| Crystal | Symmetry | Theory | Remark | Computed min. direct gap [eV] |
|---|---|---|---|---|
| monoclinic BaO12Sm2Ti4 | Pm, monoclinic | revPBE+D3 | 4f levels left out | 2.35 |